First-principles data

Bi2O2Se (#139), under an applied pressure of 2.5 GPa; OFR2; computed bandgap energy: 0.69 eV
Au2Cu3Sn (#12); HSE; computed bandgap energy: 0.00 eV
Sr3Al2As4 (C2/c); HISS; computed bandgap energy: 2.06 eV
Ag2As3CuSr3 (#155), under an applied pressure of 6 GPa; HSE; computed bandgap energy: 0.00 eV
Rh2PdSi2 (P4/mbm); HSE; computed bandgap energy: 0.00 eV
WMoIrCu (Pmmm); r²SCAN; computed bandgap energy: 0.00 eV
ordered Mg0.125Zn0.875S0.875Se0.125 (#156); Hartree-Fock; computed bandgap energy: 9.14 eV
CaMg3 (#225), cell parameters taken from Mg3La; vdW-DF-cx; computed bandgap energy: 0.00 eV
ordered Hf0.5Zr0.5S2 (#12), under uniaxial strain of -4.5% in the [010] direction; HSE06+D3(BJ); computed bandgap energy: 1.21 eV
Hf3Al2B4 (R32); GGA-PBEsol; computed bandgap energy: 0.00 eV
Sr2STe (R3m); WC; computed bandgap energy: 1.61 eV
CsN3 (P4/mmm); GGA-PBEsol; computed bandgap energy: 3.84 eV
Ga2ScSrZn2 (#164); LDA+U+SOC; computed bandgap energy: 0.00 eV
AlLaZn (#44), +2% (001) biaxial strain; HSE; computed bandgap energy: 0.00 eV
C2CuN2Se2 (#2), cell parameters taken from CuC2N2S2; LDA+U (remark: doubtful: the gap is so narrow that the bands may be crossed or inverted); computed bandgap energy: 0.04 eV
ordered Mo0.375W0.625 (#65); HISS; computed bandgap energy: 0.00 eV
CsPSSe2 (#71), +1.6% [100] uniaxial strain, lateral dimensions fixed; HSE; computed bandgap energy: 2.45 eV
AlBiSe3 (#12); N12; computed bandgap energy: 0.98 eV
CuMgPtZn3 (#38); WC; computed bandgap energy: 0.00 eV
SnSi3 (Pmm2); r²SCAN; computed bandgap energy: 0.00 eV
RuSrZn (#187); mBEEF; computed bandgap energy: 0.00 eV
AlAsPSc (#160), -1% (11-20) biaxial strain; B1WC; computed bandgap energy: 1.68 eV
HfK2Li2Se4 (#12); HSE12; computed bandgap energy: 2.19 eV
PdSiTe (F-43m), on the lattice of PdGeTe; HISS+SOC; computed bandgap energy: 0.00 eV
CuY4Zn (#123), cell parameters taken from Y4AgZn; r²SCAN+D3(BJ)+SOC; computed bandgap energy: 0.00 eV
ordered In0.5Al0.5Cl3 (#5); SCAN; computed bandgap energy: 4.41 eV
TaF2Cl2 (P2/c), at 4.5 GPa; HSE; computed bandgap energy: 0.00 eV
CdCu2GeTe4 (#121), under uniaxial strain of +1.6% in the [001] direction; HSE; computed bandgap energy: 0.72 eV
CdCu2Se2SiTe2 (#42); vdW-DF3-opt2 (remark: doubtful: the gap is so narrow that the bands may be crossed or inverted); computed bandgap energy: 0.10 eV
ordered Hf0.5Zr0.5SnO4 (#5); RS-DDH; computed bandgap energy: 5.44 eV
Ge3C (P-6m2); HSE; computed bandgap energy: 0.00 eV
Al2InP3 (#44), +1.2% (001) biaxial strain; r²SCAN; computed bandgap energy: 1.82 eV